Simulation summary

## ZnHfN2 (P3m1, no. 156), silicon-on-nitrogen substitution (Si_N) (6-fold site), 1 out of 18
PBEsol results
total spin moment m_s of the cell: 1 μB
largest atomic spin magnetic moment: 0.239 μB

## K2LiSb (Cmcm), Co substituting for Li, 1 in 8
PBEsol results
total spin moment m_s of the cell: 2 μB
largest atomic spin magnetic moment: 1.763 μB

## cubic perovskite BaZrO3, bismuth-on-barium substitution (Bi_Ba), 1 out of 8
rev-vdW-DF2 results
remark: doubtful
total spin moment m_s of the cell: 0.179 μB
largest atomic spin magnetic moment: 0.039 μB

## beta-cristobalite SiO2 (I-42d, no. 122), bismuth-on-silicon substitution (Bi_Si), Bi doping level: 25%
LDA results
total spin moment m_s of the cell: 1 μB
largest atomic spin magnetic moment: 0.247 μB